tetragonal TiIrPt₂ in P4/mmm, substitutional gold on the platinum site, substituted fraction x = 1/16
functional: r²SCAN
mean density of states in a window of roughly ±0.4 eV centred on E_F: 0.483 states/eV per atom

LiAgCu4Ga2S8 in Amm2
functional: GGA-PBEsol
mean density of states in a window of roughly ±0.4 eV centred on E_F: 0.620 states/eV per atom
energy relative to the composition-weighted average of AgCu₂GaS₄ and LiCu₂GaS₄ in their I-42m forms: -3.730 meV atom⁻¹

W3Mo3RuIr in R3, Cu substituting for Ir, 1 in 4
functional: GGA-PBEsol
mean density of states in a window of roughly ±0.4 eV centred on E_F: 0.963 states/eV per atom

orthorhombic ScNiSi₃ in Cmmm
functional: r²SCAN
mean density of states in a window of roughly ±0.4 eV centred on E_F: 0.237 states/eV per atom